[r2SCAN] SrPdGa4 (space group Cmcm): perceptual lightness L* = 87, CIE 1976 a* coordinate = 0.00, CIELAB b* = 4, metric chroma C*ab = 4
[r2SCAN shifted to the HSE06 gap] potassium europium chromium oxide (KEuCr2O8) (space group C2/m): long-wavelength refractive index = 1.84, high-frequency dielectric constant = 3.37, index of refraction n for 589 nm light = 1.89, Δn(λ → ∞) = 0.030, birefringence Δn at 589 nm = 0.022, νd = 21
[r2SCAN] La-Ni-Ir-Sn compound LaNiIrSn2 (space group P4/nmm): cell volume per atom = 20.8 Å³ per atom
[r2SCAN] zirconium zinc arsenide (Zr4ZnAs) (space group P4/mcc): perceptual lightness L* = 80, CIE 1976 a* coordinate = -2, CIELAB b* = 6, metric chroma C*ab = 6